First-principles data

clean Cu(111), reaction [CHO2]* + HfCl4 → Cl* + [CHO2]HfCl3* at a full inhibitor layer of HCOOH (bound by HCOOH → CHO2* + ½ H2; 6.7 per nm²), 1.48 nm² cell | r2SCAN+rVV10 | Bader charge of the reacting Cu atom at the transition state: 0.16 e | Bader charge of the reacting O atom at the transition state: -1.21 e | Bader charge of the reacting Hf atom at the transition state: 2.57 e | Bader charge of the reacting Cl atom at the transition state: -0.58 e